First-principles data

crystal; space group; system; functional; CBM depth below vacuum [eV]
CrSeI; Pmmn, orthorhombic; 2D slab, 3 monolayers; rVV10; 5.3
hafnium sulfide (HfS2); Fd-3m, cubic; (001) slab, 5.1 Å thick film; HLE17; 5.6
Pt3PdSe8; -; sheet; r2SCAN; 4.8
magnesium cadmium zinc sulfide (MgCd3Zn2S6); P31m, trigonal; (10-10) slab, 6.0 Å thick film; r2SCAN; 3.6